Within r²SCAN, with faces that a learned potential relaxed and DFT didn't, ReNi2 [Immm] is found to have a formation energy of a 5 nm particle, from slabs that a learned potential relaxed and DFT didn't of 0.292 eV per atom.
Within r²SCAN+rVV10, with faces that a learned potential relaxed and DFT didn't, orthorhombic Li$_2$HgSiSe$_4$ [Pmn2$_1$, orthorhombic] is found to have a formation energy of a 5 nm particle, from slabs that a learned potential relaxed and DFT didn't of -0.752 eV per atom.